DFT results

Experimentally, NbO (Pm-3m) has a formation enthalpy of -405.8 kJ/mol, or -2.103 eV/atom (298 K).
Task: estimate the rev-vdW-DF2 result for NbO (#221) (remark: not checked against measurements; has imaginary modes).
Answer: formation energy -2.16 eV per atom

Q: What does RPBE//rev-vdW-DF2 give for ZrB12 (#225) (remark: not checked against measurements)?
A: The formation energy is -0.21 eV per atom.